Simulation summary

crystal	case	functional	remark	Arrhenius activation energy for product desorption into the gas phase at 250 °C [eV]	log10 of the frequency factor for desorption of the gaseous product in s⁻¹ at 250 °C	log10(k_des/s⁻¹) of the gaseous product at 250 °C
amorphous Si3N4 with 4.3 NH2 and 4.3 NH per nm²	reaction [C2H3O2]* + Hf(MeCp)2Me2 → Me* + [C2H3O2]Hf(MeCp)2Me (Hf(MeCp)2Me2 = dimethylbis(methylcyclopentadienyl)hafnium) at a full inhibitor layer of acetic acid (bound by AcOH + NH2* → C2H3O2* + NH3; 4.3 per nm²), less one molecule per cell,, 1.16 nm² cell, gas at 10 Pa	transition-state theory on r2SCAN+rVV10	not checked against measurements; its edge-sharing tetrahedra may be unusually reactive; one patch of a glass that a learned potential made; the slab has a lower form; with estimated vibrations	0.74	19.3	12.2